Simulation summary

Formula & Symmetry & System & Theory & Remark & a_iso(²⁷Al) [MHz] & Axial part b of the aluminum-27 hyperfine interaction (A∥ = A_iso + 2b) [MHz] \\
\hline
wurtzite AlN & P63mc & vanadium (V, which isn't a vacancy) on Al's site, charge -1, spin 3/2, about C1 symmetry, nucleus: Al with 4 N at 1.83 to 1.91 Å, 3.12 Å from the atom with the most spin & PBEsol on HSE06 geometries & the isotropic part lacks core polarization & 10.7 & 0.45 \\